Calculated properties

[r2SCAN meta-GGA] Mg4PdPt2Ag (R-3m), (0001) surface plane, a half layer of Ag termination above Mg: out-of-plane displacement of outer silver atoms (positive away from the slab centre) = -0.27 Å
[r2SCAN meta-GGA] Au2Be (I4/mmm), (101) surface, ending in half a plane of Be over Au: out-of-plane displacement of outer beryllium atoms (positive away from the slab centre) = -0.43 Å
[r2SCAN meta-GGA] Sc6GeTe5 (C2/m), (10-1) surface plane, Sc termination above Sc4GeTe5: out-of-plane displacement of outer scandium atoms (positive away from the slab centre) = -0.53 Å
[r²SCAN+rVV10] Bi3GaS6 (Cmc2_1), (130) surface plane, S termination above BiS: out-of-plane displacement of outer sulfur atoms (positive away from the slab centre) = 0.15 Å